DFT results

At the r²SCAN-D4//ωB97X-D3(BJ) level, the gas-phase dissociation SiMe(NMe2)3 → SiMe(NMe2)2 + NMe2 (remark: not checked against measurements) shows a BDE at 0 K of 3.79 eV.
At the PBE0-D3(BJ)//ωB97X-D3(BJ) level, the gas-phase dissociation Mo(O)MeCl → MoOCl + CH3 (remark: not checked against measurements) shows a BDE at 0 K of 2.76 eV.